Calculated properties

* Hf2ZrNi2 [P4/mbm]: DFT-r2SCAN formation energy -0.34 eV/atom
* VRh5Ga4 [Cmmm]: DFT-r2SCAN formation energy -0.66 eV/atom
* CeCuSn [P63mc]: DFT-r2SCAN formation energy -0.61 eV/atom
* AmSbO4 [P2_1/c]: DFT-r2SCAN formation energy -2.35 eV/atom
* Ba6ZnGa3 [P21/m]: DFT-r2SCAN formation energy -0.25 eV/atom
* MgAg2Au8 [C2/m]: DFT-r2SCAN formation energy -0.19 eV/atom
* Sr3Ge2As4 [P2_1/c]: r2SCAN+rVV10 formation energy -0.97 eV/atom
* CaLaInGa [F-43m]: DFT-r2SCAN formation energy -0.57 eV/atom